First-principles data

DD-RSH-CAM gives interstitial P in Pb2ZrTiO6 [R3m] a distance from the P atom to its nearest neighbour, O (charge +5) of 1.61 Å and a distance from the P atom to its nearest neighbour, O (charge +3) of 1.55 Å.

DD-RSH-CAM predicts that a P-for-Pb substitution in tetragonal O3PbTi [P4mm, #99] has a distance from the P atom to its nearest neighbour, O (charge +3) of 1.44 Å, a displacement of the P atom from the lattice site (charge +3) of 1.03 Å, a distance from the P atom to its nearest neighbour, O (charge +1) of 1.63 Å, a displacement of the P atom from the lattice site (charge +1) of 0.89 Å, a distance from the P atom to its nearest neighbour, O (charge 0) of 1.63 Å and a displacement of the P atom from the lattice site (charge 0) of 0.88 Å.

r2SCAN predicts that a P-for-Zr substitution in tetragonal O2Zr has a distance from the P atom to its nearest neighbour, O (charge +1) of 1.57 Å, a displacement of the P atom from the lattice site (charge +1) of 0.00 Å, a distance from the P atom to its nearest neighbour, O (charge -1) of 1.63 Å and a displacement of the P atom from the lattice site (charge -1) of 0.66 Å.